First-principles data

Compound & Symmetry & System & Functional & Remark & Result \\
\hline
monoclinic Cd1 Cl4 Mn1 & C2/m, monoclinic & isolated sheet, 2-layer-thick film & rev-vdW-DF2 & doubtful & mean electron mass 1.86 m_e \\
monoclinic As2 Sb2 Ta5 & C2/m, monoclinic & - & PBEsol & - & volume 19 Å³/atom \\
tetragonal O5 Ti4 & I4/m, tetragonal & (1 0 0) surface, film 13.3 angstroms in thickness & PBE & - & surface energy 1.2 J/m2 \\
tetragonal ordered Sn0.75Si0.25 & I-42d, tetragonal & - & PET-OMAD-S (machine-learned potential) & - & volume 24 Å³/atom \\